First-principles data

Calculations on 2H-germanium carbide with GW (G₀W₀@PBE) yield a calculated band-gap energy of 3.10 eV.